1. PdTi8As4Te8 (R-3m): DFT-r2SCAN magnetic moment per atom 0.0 μ_B/atom
2. LuSiTi (P4/nmm, No. 129): DFT-r2SCAN magnetic moment per atom 0.2 μ_B/atom
3. I₂S₂Ta (C2/m, No. 12): DFT-r2SCAN magnetic moment per atom 0.0 μ_B/atom
4. Cs₂HgS₄Sn (P2/c, No. 13): r2SCAN+rVV10 magnetic moment per atom 0.0 μ_B/atom
5. FGa₂HP₂ (Pmn2₁, No. 31): r2SCAN+rVV10 magnetic moment per atom 0.0 μ_B/atom
6. BaKO₅ScSi (P6₃/mmc, No. 194): DFT-r2SCAN magnetic moment per atom 0.0 μ_B/atom
7. NSZr₂ (P6₃/mmc, No. 194): DFT-r2SCAN magnetic moment per atom 0.0 μ_B/atom
8. AlMg₁₃Se₇Te₇ (R3, No. 146): HSEsol magnetic moment per atom 0.0 μ_B/atom